Computed values

| crystal | space group | case | method | result |
|---|---|---|---|---|
| TlAuS | C2/m | temperature: 300 | Boltzmann equation in the hybrid HSE06 | mean width of the phonons, as a share of their frequency, in HSE06 at 300 K 14.1 % |
| Cu5ZnPt2O8 | Immm | temperature: 300 | Boltzmann equation in the hybrid HSE06 | mean width of the phonons, as a share of their frequency, in HSE06 at 300 K 1.3 %; share of the lattice thermal conductivity that is tunnelling between modes at 300 K by the Boltzmann equation in HSE06 1.35 % |